## OH-terminated a-WO3 (4.1 OH/nm²) as a model for tungsten native oxide, reaction [C2H3O2]* + HfCl4 → Cl* + [C2H3O2]HfCl3 at a full inhibitor layer of acetic acid (bound by AcOH + OH* → C2H3O2* + H2O; 3.4 per nm²), 1.46 nm² supercell, gas pressure 10 Pa
transition-state theory on rev-vdW-DF2//r2SCAN+rVV10 results
remark: not checked against measurements; an unconfirmed saddle; one patch of a glass that a learned potential made; with estimated vibrations
log10 of the net rate per site in s⁻¹, ignoring competing reactions (150 °C): -13.5
log10 of the net rate per site in s⁻¹, ignoring competing reactions (250 °C): -11.1
log10 of the net rate per site in s⁻¹, ignoring competing reactions (350 °C): -9.5